We ran r2SCAN+rVV10 on LiAcSnSe$_3$ [P2$_1$/m] and found that its EFG V$_{zz}$ (Li) is 0.045 ×10²¹ V/m², its η of the EFG at Li is 0.28, its absolute value of eQV_zz/h at the lithium nucleus is 0.043 MHz, its highest ν$_{NQR}$(Li) is 0.022 MHz, its EFG V$_{zz}$ (Ac) is 15.4 ×10²¹ V/m² and its η of the EFG at Ac is 0.22. We ran r2SCAN+rVV10 on ZrBr$_3$ [P6$_3$/mcm] and found that its calculated minimum direct band gap is 0.46 eV.